First-principles data

Crystal	Symmetry	Method	Bulk modulus B [GPa]
Sc3CoIn	P63/mmc	PET-OMat-S (machine-learned potential)	66